First-principles data

With ωB97X-D3(BJ), we obtain for gaseous Ti(GeH3)(NMe2)3 (name: tris(dimethylamido)(germyl)titanium) a r(Ti-Ge) of 2.596 Å, a r(Ti-N) (center to ligand) of 1.871 Å, a Ge–Ti–N angle of 105 ° and a θ_N-Ti-N of 114 °.